First-principles data

Crystal, Symmetry, System, Functional, Remark, Result
C4H12CuN2O4, #14, pressure: 2 GPa, optB86b-vdW+U, -, magnetization M 0.0 μ_B/atom
TaRu3, #221, -, PET-OMat-S (machine-learned potential), -, cell volume per atom 15 Å3/atom
MgCuSn2Sb4, #82, -, PBEsol, -, DOS near EF (about ±0.4 eV) 0.345 states/eV per atom
ZrOsCoGa, #216, lattice fixed to that of ZrFeCoGa, r2SCAN, -, elastic constant C44 135.3 GPa; largest local magnetic moment (spin contribution) 0.000 μB; Poisson's ratio (Voigt–Reuss–Hill average) 0.324; polycrystalline longitudinal sound velocity 6.101 km s⁻¹; transverse sound velocity vt of the polycrystalline aggregate 3.112 km s⁻¹; Debye temperature derived from elastic moduli 436.4 K
YCuF6, #148, -, r2SCAN, -, elastic constant C44 45.43 GPa; largest local magnetic moment (spin contribution) 1.194 μB; polycrystalline longitudinal sound velocity 3.768 km s⁻¹; transverse sound velocity vt of the polycrystalline aggregate 2.457 km s⁻¹; Debye temperature derived from elastic moduli 336.6 K
MnPd5Sb, P4/mmm, -, r2SCAN, -, cell volume per atom 17 Å3/atom
V2MoAl, #131, "-1.5% strain along the [110] axis, no transverse cell relaxation", LDA, -, DOS near EF (about ±0.2 eV) 1.412 states/eV per atom
ordered Hf0.5Zr0.5S1.25Se0.75, #6, +3% [100]/[010] shear strain, r2SCANh, -, computed minimum direct band gap 1.352 eV
CaPt2As, #122, -, PBEsol, -, ΔHf -0.5 eV atom⁻¹
Ba2PrRuO6, #139, -, PBEsol, -, magnetization M 0.3 μ_B/atom
Sr2CoGe, #160, [0001] axis strained uniaxially by +1%, r2SCAN+rVV10, doubtful, average Fermi velocity 3.031 10⁵ m/s
Mn3Pd7, #12, FM, BEEF-vdW, -, DOS near EF (about ±0.4 eV) 0.724 states/eV per atom; spin polarization ratio near the Fermi energy 9.25 %; largest local magnetic moment (spin contribution) 3.969 μB
Rb4ZnCdGeSn, Cm, Cm order with 100% unlike pairs, r2SCAN, -, cell volume per atom 38 Å3/atom
CsMnC3N3, #225, [111] axis strained uniaxially by -2.25%, PBEsol, -, "DOS near EF (about ±0.4 eV) 0.232 states/eV per atom; spin polarization ratio near the Fermi energy -90.27 %; largest local magnetic moment (spin contribution) 1.443 μB; ΔE vs. the undeformed cell 0.612 meV per atom; uniaxial stress (+ tensile, − compressive) -0.564 GPa"
B2 CoGa, -, (111) in-plane biaxial strain of +1.5%, N12-SX, -, computed E_gap 0.0 eV
BaMoPO6, P312, -, r2SCAN, -, lattice parameter along the a axis 5.009 Å; unit cell dimension c 5.663 Å; theoretical density 4.861 g/cm^3; average nearest-neighbour interatomic distance 1.855 Å
FePdMn2N, P4/mmm, -, PBEsol, -, lattice parameter along the a axis 3.859 Å; unit cell dimension c 3.755 Å; theoretical density 8.498 g/cm^3; average nearest-neighbour interatomic distance 2.061 Å
Y4Cu2ZnGa, #166, -, HSEsol, -, cell volume per atom 22 Å3/atom
ThZrTiO6, #8, [100] axis strained uniaxially by +0.8%, r2SCAN+rVV10, -, cell volume per atom 14 Å3/atom
Mg2Al2MnS6, C2/m, -, r2SCAN, doubtful, mh* (harmonic average over directions) 1.448 m0
In2GeO, #122, -, r2SCAN, -, ΔHf -0.6 eV atom⁻¹
Sc5MnPd4, #123, without spin polarization, WC, -, DOS near EF (about ±0.4 eV) 0.879 states/eV per atom
ordered Bi2Se0.5S0.5Te2, #12, "C2/m-ordered, unlike-pair fraction 67%", PET-MAD-S 1.6+D3(BJ) (machine-learned potential), -, cell volume per atom 32 Å3/atom
Cd3Zn4Te7, #8, -, r2SCAN+SOC, -, computed E_gap 1.1 eV
SeS2 (selenium disulphide), #166, -, r2SCANh, -, computed minimum direct band gap 1.525 eV
C9H7N5, #2, pressure: 4.5 GPa, rVV10, doubtful: the cell isn't fully relaxed, effective mass of electrons 2.96 m0
Ce2Ir3PdSi4, #115, pressure: 5 GPa, HSE06, -, computed E_gap 0.0 eV
XeC2O4F2, #12, (100) in-plane biaxial strain of -4.5%, r2SCAN+D3(BJ), -, cell volume per atom 16 Å3/atom
C3H6N10O3, #1, -, DD-r2SCANH, -, computed minimum direct band gap 3.716 eV
Ca3Mg, Cmcm, "+1.5% uniaxial strain along [001], other dimensions held", r2SCAN, -, average nearest-neighbour interatomic distance 3.452 Å; distance from calcium to the closest atom in its first coordination shell 3.447 Å; longest Ca–X distance (X = first-shell neighbor) 4.318 Å
Ga3B3P2Sb4, #8, -, PET-OMAD-S (machine-learned potential), -, bulk modulus B 81 GPa
InAlO3, #161, (10-10) in-plane biaxial strain of -2%, r2SCAN, -, computed E_gap 3.2 eV